First-principles data

Calculations on Y3AgAl3Ge2 (space group #189) with GGA-PBEsol yield a bulk modulus B of 88 GPa.
With GGA-PBEsol, we obtain for BaAg4Zn (space group #187) a bulk modulus B of 70 GPa.
With PET-MAD-S 1.6 (machine-learned potential), we obtain for LaNbSi3 (space group P63/mmc) a bulk modulus B of 107 GPa.
With GGA-PBEsol, we obtain for PtIn (space group #221) a bulk modulus B of 163 GPa.